Simulation summary

GGA-PBE run on orthorhombic MoW₂O₉ (Cmmm), -1% (001) biaxial strain finished: strain-induced change in total energy = 4.670 meV atom⁻¹, mean biaxial stress (tension positive) = -4.570 GPa
MACE-MPA-0 (machine-learned potential) run on TaNbCN (P4/mmm), +1.2% biaxial strain in the (001) plane finished: strain-induced change in total energy = 7.133 meV atom⁻¹, mean biaxial stress (tension positive) = 8.372 GPa
GGA-PBEsol run on monoclinic NiFe₄ (C2/m), +3% (100) biaxial strain (remark: doubtful: it includes the strain energy of another functional's geometry) finished: strain-induced change in total energy = 21.99 meV atom⁻¹
rigid-ion Morse (force field) run on alpha-Cr₂O₃, -1.5% uniaxial deformation along [0001] finished: strain-induced change in total energy = 1.753 meV atom⁻¹, uniaxial stress (+ tensile, − compressive) = -3.769 GPa
GGA-PBE run on monoclinic Zn₄Cd₂PbSnTe₈ (Pm), +2.4% (010) biaxial strain finished: strain-induced change in total energy = 5.162 meV atom⁻¹, mean biaxial stress (tension positive) = 1.069 GPa
MACE-MPA-0 (machine-learned potential) run on rock-salt RbH (Fm3̄m), under biaxial strain of -3% in the (001) plane, other dimensions fixed finished: strain-induced change in total energy = 7.581 meV atom⁻¹, mean biaxial stress (tension positive) = -1.671 GPa
GGA-PBE run on Sc6InN7 (R-3m), +2.25% uniaxial strain along [11-20] finished: strain-induced change in total energy = 6.092 meV atom⁻¹, uniaxial stress (+ tensile, − compressive) = 7.442 GPa
SevenNet-0 (machine-learned potential) run on rhombohedral Zn₂SSe (R3m), -0.8% uniaxial deformation along [0001] finished: strain-induced change in total energy = 0.403 meV atom⁻¹, uniaxial stress (+ tensile, − compressive) = -0.736 GPa